DFT results

Calculations on HfRhGe in Pnma with r2SCAN yield a Vzz(Hf) of -9.09 ×10²¹ V/m², an EFG asymmetry parameter η at the Hf site of 0.13, a size of the Hf NMR quadrupolar coupling CQ of 740 MHz, a Hf NQR frequency ν_NQR (highest line) of 158 MHz, a Vzz(Rh) of -3.47 ×10²¹ V/m² and an EFG asymmetry parameter η at the Rh site of 0.79.
Calculations on monoclinic BaInAl in C2/m, monoclinic with r2SCAN yield a N(EF) of 0.13 per eV per atom.